First-principles data

At the DFT-PBEsol level, orthorhombic Hf3O8Si (Immm) shows a volume of 11 Å³ per atom.